We ran DFT-PBE on the manganese iron telluride Mn2FeTe3 in No. 155 ((0001) in-plane biaxial strain of -2.25%) and found that its perpendicular strain ε⊥ along the (0001) normal is 2.906 %.
When zinc silicon nitride in No. 160 ((0001) in-plane biaxial strain of -2.4%) is calculated with DFT-PBEsol, the perpendicular strain ε⊥ along the (0001) normal is 1.268 %.
When the hafnium tin selenide HfSnSe4 in No. 164 ((0001) in-plane biaxial strain of +1.6%) is calculated with PBE+D3(BJ), the perpendicular strain ε⊥ along the (0001) normal is -0.955 %.
When LaYH6O6 in P-6 (+2.4% biaxial strain in the (0001) plane) is calculated with DFT-r2SCAN, the perpendicular strain ε⊥ along the (0001) normal is -1.568 %.
We ran PBE+D3(BJ) on NbMoS2Se2 in No. 156 ((0001) in-plane biaxial strain of +0.8%) and found that its perpendicular strain ε⊥ along the (0001) normal is -0.260 %.
We ran DFT-PBE on ordered Sn0.375Si0.625 in No. 160 ((0001) in-plane biaxial strain of -1%) and found that its perpendicular strain ε⊥ along the (0001) normal is 0.436 %.
We ran DFT-PBEsol on the indium gallium nitride In2GaN3 in No. 156 ((0001) in-plane biaxial strain of -4.5%) and found that its perpendicular strain ε⊥ along the (0001) normal is 2.920 %.
When the scandium aluminum bismuth oxide Sc2AlBiO6 in No. 146 ((0001) in-plane biaxial strain of +2%) is calculated with DFT-PBEsol, the perpendicular strain ε⊥ along the (0001) normal is -1.770 %.
We ran DFT-PBEsol on ordered FeGe0.25Si0.75 in No. 146 ((0001) in-plane biaxial strain of -1%) and found that its perpendicular strain ε⊥ along the (0001) normal is 0.646 %.
We ran DFT-PBE on InGaAl2O6 in R3 (+0.8% biaxial strain in the (0001) plane) and found that its perpendicular strain ε⊥ along the (0001) normal is -0.499 %.
When the zirconium tantalum niobium nitride ZrTa3Nb4N8 in No. 156 ((0001) in-plane biaxial strain of -1%) is calculated with DFT-r2SCAN, the perpendicular strain ε⊥ along the (0001) normal is 0.509 %.
We ran DFT-PBE on Mg4SiGe in R-3m (-0.8% biaxial strain in the (0001) plane) and found that its perpendicular strain ε⊥ along the (0001) normal is 0.340 %.
When BiTe in R-3m (+0.75% biaxial strain in the (0001) plane) is calculated with DFT-PBEsol, the perpendicular strain ε⊥ along the (0001) normal is -1.474 %.
We ran DFT-PBEsol on the hafnium tungsten molybdenum carbide Hf2WMo2C5 in No. 166 ((0001) in-plane biaxial strain of -2%) and found that its perpendicular strain ε⊥ along the (0001) normal is 1.961 %.
When the Ag-Cu-In compound Ag2CuIn in No. 156 ((0001) in-plane biaxial strain of -1.5%) is calculated with DFT-PBEsol, the perpendicular strain ε⊥ along the (0001) normal is 1.605 %.
We ran DFT-PBEsol on Y2InGa3N6 in P31m (-3% biaxial strain in the (0001) plane) and found that its perpendicular strain ε⊥ along the (0001) normal is 2.522 %.
We ran DFT-PBE on the cobalt aluminum silicide Co4Al3Si in No. 146 ((0001) in-plane biaxial strain of +1.6%) and found that its perpendicular strain ε⊥ along the (0001) normal is -1.012 %.
We ran DFT-PBEsol on the Co-Cu compound Co2Cu3 in No. 166 ((0001) in-plane biaxial strain of -1.5%) and found that its perpendicular strain ε⊥ along the (0001) normal is 0.967 %.
We ran DFT-PBEsol on D019 Ti3Ga in No. 194 ((0001) in-plane biaxial strain of +1.5%) and found that its perpendicular strain ε⊥ along the (0001) normal is -0.926 %.
We ran DFT-PBEsol on ordered CdSe0.5Te0.5 in No. 160 ((0001) in-plane biaxial strain of -2.4%) and found that its perpendicular strain ε⊥ along the (0001) normal is 2.139 %.
When MoSeTe in No. 187 ((0001) in-plane biaxial strain of -4.5%) is calculated with r²SCAN+D3(BJ), the perpendicular strain ε⊥ along the (0001) normal is 2.169 %.
We ran DFT-PBE on NaNdS2 in R-3m (+1% biaxial strain in the (0001) plane) and found that its perpendicular strain ε⊥ along the (0001) normal is -0.806 %.
We ran PBE+D3(BJ) on Janus SnSSe ((0001) in-plane biaxial strain of -0.5%) and found that its perpendicular strain ε⊥ along the (0001) normal is 0.490 %.
When the hafnium aluminum carbide Hf5Al2C3 in No. 166 ((0001) in-plane biaxial strain of -3.6%) is calculated with DFT-PBE, the perpendicular strain ε⊥ along the (0001) normal is 1.937 %.
When CdMnTi2O6 in R3 (+1.5% biaxial strain in the (0001) plane) is calculated with DFT-PBE, the perpendicular strain ε⊥ along the (0001) normal is -1.315 %.
We ran DFT-PBEsol on the scandium gallium oxide ScGaO3 in No. 194 ((0001) in-plane biaxial strain of +1%) and found that its perpendicular strain ε⊥ along the (0001) normal is -1.035 %.
When hexagonal MnNiGe in No. 194 ((0001) in-plane biaxial strain of -1%) is calculated with DFT-PBE, the perpendicular strain ε⊥ along the (0001) normal is 0.518 %.
We ran r²SCAN+D3(BJ) on SnGeSSe3 in No. 156 ((0001) in-plane biaxial strain of -0.8%) and found that its perpendicular strain ε⊥ along the (0001) normal is 0.657 %.
We ran DFT-PBEsol on the lithium tantalum niobium oxide Li2TaNbO6 in No. 146 ((0001) in-plane biaxial strain of +1%) and found that its perpendicular strain ε⊥ along the (0001) normal is -0.589 %.
When aluminium sulphide in No. 167 ((0001) in-plane biaxial strain of +1.5%) is calculated with DFT-PBE, the perpendicular strain ε⊥ along the (0001) normal is -0.853 %.
We ran PBE+D3(BJ) on 2H-lead diiodide ((0001) in-plane biaxial strain of -1.2%) and found that its perpendicular strain ε⊥ along the (0001) normal is 1.182 %.
We ran DFT-PBE on the indium aluminum nitride In5AlN6 in No. 146 ((0001) in-plane biaxial strain of -1.2%) and found that its perpendicular strain ε⊥ along the (0001) normal is 0.827 %.